DFT results

Q: What does r²SCAN give for the Ti-W compound Ti2W5 (No. 69) (-0.75% biaxial strain in the (001) plane)?
A: The maximum distance from Ti to its first-shell neighbors is 2.769 Å and the out-of-plane strain ε_⊥ for the (001) orientation is 0.649 %.